Crystal; Symmetry; Case; experimental value; Functional; Remark; Result
ordered Sn0.5Si0.5O2; P-42_1m; (1 0 0) face, 6.8 Å thick film; -; PBE0@PBE; -; electron affinity 4.69 eV
GaAlNP; P3m1; Pb_Ga defect, 1/9 substitution; -; LDA; -; theoretical highest occupied to lowest unoccupied eigenvalue gap 0.000 eV
HfWTe8; P422; (110) surface, 9.3 Å film; -; GGA-PBE; -; average DOS within approximately ±0.2 eV of the Fermi level 0.461 states/eV per atom
InS; -; Sb_S defect in a sheet, 25% Sb-doped; -; GGA-PBE; doubtful; electron work function 6.10 eV
BaFe2Se3; Cmcm; Va_Se[0] defect (4-fold site), 24-atom supercell, referenced to the pure elements; -; SevenNet-0 (machine-learned potential); doubtful: it relaxed to a cell whose proportions differ from the given one's by over 8%; formation enthalpy 2.04 eV
Pt4TeSSe6; Pm; -; -; rev-vdW-DF2; doubtful: it includes the strain energy of another functional's geometry; E_mix (ref. Pt2SSe3 and Pt2TeSe3, both P2/m) 4.645 meV atom⁻¹
Ti6Pt7Al16; Fm-3m; Sn_Al defect (12-fold site), 1/16 substitution; -; PET-OMat-S (machine-learned potential); -; energy of substitution 1.58 eV
δ-WN; P-6m2; (11-20) face, 8.6 Å thick film; WN (phase not stated): work function = 5 eV (capacitor top electrode material); GGA-PBE; -; electron work function 4.48 eV